## CdMoTi₂ (P4/mmm)
r2SCAN+rVV10 results
heat of formation: -0.1 eV/atom

## CdLiPS₄ (I-4)
r2SCAN+rVV10 results
heat of formation: -0.7 eV/atom

## MgGeO3 (R3c)
r2SCAN+rVV10 results
heat of formation: -2.3 eV/atom
measured: MgGeO3 (phase not stated): formation enthalpy = -1208.3 kJ/mol (298 K)

## RuBa₂H₆ (Fm-3m)
r2SCAN+rVV10 results
heat of formation: -0.7 eV/atom

## MgGa2Te4 (P-42m)
r2SCAN+rVV10 results
heat of formation: -0.6 eV/atom

## NH₄In₂I₃ (P-42m)
rev-vdW-DF2 results
heat of formation: -0.4 eV/atom

## Pt₃K₂O₄ (R-3m)
r2SCAN meta-GGA results
heat of formation: -0.8 eV/atom

## Ba2ZnO2Te (P4/mmm)
r2SCAN meta-GGA results
heat of formation: -2.1 eV/atom